compound	space group	case	method	calculated bandgap [eV]	experiment
S	C2/c	at 6 GPa	HSE06+D3	2.8	S (native sulfur, Fddd) at ambient pressure: band gap = 2.6 eV (approximate)